Compound  Symmetry  System  Theory  Result
SnSiGe2  #25  at 4.5 GPa  r2SCAN meta-GGA  maximum first-shell Si–neighbour separation r_max 2.530 Å; volume strain ε_V -5.693 %
SiO2  #5  -0.8% biaxial strain in the (010) plane  HSE06 hybrid DFT  maximum first-shell Si–neighbour separation r_max 1.610 Å
GeSi2C3  #8  +2% biaxial strain in the (001) plane  DFT (PBEsol)  maximum first-shell Si–neighbour separation r_max 1.959 Å; (001) out-of-plane strain -0.896 %
B27 TiSi  -  -0.8% biaxial strain in the (100) plane  r2SCAN meta-GGA  maximum first-shell Si–neighbour separation r_max 2.755 Å; (100) out-of-plane strain 0.672 %
Si2GeSn  #8  -0.5% uniaxial strain along [010]  r2SCAN meta-GGA  maximum first-shell Si–neighbour separation r_max 2.578 Å; avg. transverse strain ε_T 0.097 %
orthorhombic BaSi2  Pnma  -  r2SCAN meta-GGA  maximum first-shell Si–neighbour separation r_max 2.416 Å
FeB-type HfSi  -  at 7.5 GPa  r2SCAN meta-GGA  maximum first-shell Si–neighbour separation r_max 2.835 Å; volume strain ε_V -4.236 %
CrB-type YSi  Cmcm  +1.5% biaxial strain in the (100) plane  r2SCAN meta-GGA  maximum first-shell Si–neighbour separation r_max 2.529 Å; (100) out-of-plane strain -0.908 %
Si2CSn  #42  +2.4% biaxial strain in the (001) plane  r2SCAN meta-GGA  maximum first-shell Si–neighbour separation r_max 1.934 Å; (001) out-of-plane strain -1.488 %
Sr2Ni2Si5Ge  Amm2  at 6 GPa  r2SCAN meta-GGA  maximum first-shell Si–neighbour separation r_max 2.510 Å; volume strain ε_V -5.511 %
SiGe  #51  +1.5% biaxial strain in the (010) plane  r2SCAN meta-GGA  maximum first-shell Si–neighbour separation r_max 2.411 Å; (010) out-of-plane strain -0.614 %
ZnSiPSb  #9  -1.5% biaxial strain in the (001) plane  r2SCAN meta-GGA  maximum first-shell Si–neighbour separation r_max 2.564 Å; (001) out-of-plane strain 1.389 %
alpha-SrSiO3  -  +1.2% biaxial strain in the (001) plane  r2SCAN meta-GGA  maximum first-shell Si–neighbour separation r_max 1.676 Å; (001) out-of-plane strain -0.983 %
Cu2SiS3  #36  -2% uniaxial strain along [100]  r2SCAN meta-GGA  maximum first-shell Si–neighbour separation r_max 2.247 Å; avg. transverse strain ε_T 0.569 %
Sn2Pb3Si3  #35  +0.5% biaxial strain in the (001) plane  r2SCAN meta-GGA  maximum first-shell Si–neighbour separation r_max 2.726 Å; (001) out-of-plane strain -0.539 %
SiSn  #44  -  r2SCAN meta-GGA  maximum first-shell Si–neighbour separation r_max 2.632 Å